Calculated properties

r2SCAN+U gives Mn5Fe(PO4)6 (space group P1, triclinic) an electron density-of-states effective mass of 1.6 m_0, an effective density of states in the conduction band at 300 K of 5e+19 cm⁻³, a CB1–CB2 separation within the CBM spin channel of 0.45 eV, an energy distance to the bottom of the conduction band of opposite spin of 0.40 eV, a hole effective mass mp* of 4.2 m_0 and a density of states effective mass of holes of 4.4 m_0.
HSE06 predicts that TlTiVF6 (space group C2/c, monoclinic) has an electron density-of-states effective mass of 31 m_0, an effective density of states in the conduction band at 300 K of 4.4e+21 cm⁻³, a density of states effective mass of holes of 31 m_0 and an effective valence band density of states (300 K) of 4.4e+21 cm⁻³.
r2SCAN+rVV10 gives Fr2LiBiBr6 (space group Fm-3m, cubic) an electron density-of-states effective mass of 1.5 m_0, an effective density of states in the conduction band at 300 K of 4.7e+19 cm⁻³, an energy separation to the next conduction band of 0.79 eV, a hole effective mass mp* of 1.5 m_0, a density of states effective mass of holes of 6.8 m_0 and an effective valence band density of states (300 K) of 4.5e+20 cm⁻³.
r2SCAN+rVV10 predicts that Na4Ba3As4 (space group Immm, orthorhombic) has an electron density-of-states effective mass of 1.5 m_0, an effective density of states in the conduction band at 300 K of 4.5e+19 cm⁻³, an energy separation to the next conduction band of 1.15 eV, a hole effective mass mp* of 0.55 m_0, a density of states effective mass of holes of 0.80 m_0 and an effective valence band density of states (300 K) of 1.8e+19 cm⁻³.
r2SCAN predicts that Pb2PtPuO6 (space group C2/m, monoclinic) has an electron density-of-states effective mass of 10 m_0, an effective density of states in the conduction band at 300 K of 8.4e+20 cm⁻³, a CB1–CB2 separation within the CBM spin channel of 0.00 eV, a hole effective mass mp* of 2.1 m_0, a density of states effective mass of holes of 3.5 m_0 and an effective valence band density of states (300 K) of 1.7e+20 cm⁻³.
r2SCAN+rVV10 predicts that SrSn2Se4 (space group Pnma) has an electron density-of-states effective mass of 1.5 m_0, an effective density of states in the conduction band at 300 K of 4.6e+19 cm⁻³, an energy separation to the next conduction band of 0.00 eV, a hole effective mass mp* of 1.1 m_0, a density of states effective mass of holes of 1.2 m_0 and an effective valence band density of states (300 K) of 3.4e+19 cm⁻³.
r2SCAN+rVV10 gives Fr2Cd2Te3 (space group C2/m, monoclinic) an electron density-of-states effective mass of 0.92 m_0, an effective density of states in the conduction band at 300 K of 2.2e+19 cm⁻³, an energy separation to the next conduction band of 0.67 eV, a hole effective mass mp* of 1.1 m_0, a density of states effective mass of holes of 2.7 m_0 and an effective valence band density of states (300 K) of 1.1e+20 cm⁻³.
r2SCAN+rVV10 predicts that ordered NaHg0.5Zn0.5Br3 (space group R32, rhombohedral) has an electron density-of-states effective mass of 0.54 m_0, an effective density of states in the conduction band at 300 K of 9.9e+18 cm⁻³, an energy separation to the next conduction band of 1.58 eV, a hole effective mass mp* of 1.7 m_0, a density of states effective mass of holes of 3.8 m_0 and an effective valence band density of states (300 K) of 1.8e+20 cm⁻³.
r2SCAN predicts that BaPtO3 (space group P63mc, hexagonal) has an electron density-of-states effective mass of 8.4 m_0, an effective density of states in the conduction band at 300 K of 6.1e+20 cm⁻³, an energy separation to the next conduction band of 0.00 eV, a hole effective mass mp* of 3.1 m_0, a density of states effective mass of holes of 8.4 m_0 and an effective valence band density of states (300 K) of 6.1e+20 cm⁻³.
r2SCAN+rVV10 gives C6H2KN3O7 (space group P21/m, monoclinic) an electron density-of-states effective mass of 8.5 m_0, an effective density of states in the conduction band at 300 K of 6.2e+20 cm⁻³, an energy separation to the next conduction band of 0.00 eV, a hole effective mass mp* of 3.0 m_0, a density of states effective mass of holes of 4.4 m_0 and an effective valence band density of states (300 K) of 2.3e+20 cm⁻³.
r2SCAN+U predicts that VSiO(PO4)2 (space group P4/ncc, tetragonal) has an electron density-of-states effective mass of 13 m_0, an effective density of states in the conduction band at 300 K of 1.2e+21 cm⁻³, a CB1–CB2 separation within the CBM spin channel of 0.00 eV, a density of states effective mass of holes of 21 m_0, an effective valence band density of states (300 K) of 2.5e+21 cm⁻³ and an E(VB) − E(VB−1) in the spin channel of the valence-band maximum of 0.00 eV.
r2SCAN+rVV10 predicts that K2AgPSe4 (space group Fddd, orthorhombic) has an electron density-of-states effective mass of 0.53 m_0, an effective density of states in the conduction band at 300 K of 9.7e+18 cm⁻³, an energy separation to the next conduction band of 0.75 eV, a hole effective mass mp* of 1.3 m_0, a density of states effective mass of holes of 2.1 m_0 and an effective valence band density of states (300 K) of 7.5e+19 cm⁻³.
r2SCAN+U predicts that FeB4O7 (space group P21/m) has an electron density-of-states effective mass of 27 m_0, an effective density of states in the conduction band at 300 K of 3.5e+21 cm⁻³, a CB1–CB2 separation within the CBM spin channel of 0.02 eV, a density of states effective mass of holes of 28 m_0, an effective valence band density of states (300 K) of 3.7e+21 cm⁻³ and an E(VB) − E(VB−1) in the spin channel of the valence-band maximum of 0.00 eV.
r2SCAN predicts that ThPu2O6 (space group P-3m1) has an electron density-of-states effective mass of 5.5 m_0, an effective density of states in the conduction band at 300 K of 3.2e+20 cm⁻³, a CB1–CB2 separation within the CBM spin channel of 0.12 eV, an energy distance to the bottom of the conduction band of opposite spin of 0.99 eV, a hole effective mass mp* of 6.6 m_0 and a density of states effective mass of holes of 4.4 m_0.
r2SCAN+rVV10 gives Ag4HfSe4 (space group I-42m, tetragonal) an electron density-of-states effective mass of 0.28 m_0, an effective density of states in the conduction band at 300 K of 3.7e+18 cm⁻³, an energy separation to the next conduction band of 1.38 eV, a hole effective mass mp* of 1.6 m_0, a density of states effective mass of holes of 4.3 m_0 and an effective valence band density of states (300 K) of 2.3e+20 cm⁻³.
r2SCAN+rVV10 gives C8H8N6NiS2 (space group P21/c, monoclinic) an electron density-of-states effective mass of 11 m_0, an effective density of states in the conduction band at 300 K of 9.3e+20 cm⁻³, a CB1–CB2 separation within the CBM spin channel of 0.00 eV, an energy distance to the bottom of the conduction band of opposite spin of 2.07 eV, a hole effective mass mp* of 4.9 m_0 and a density of states effective mass of holes of 5.0 m_0.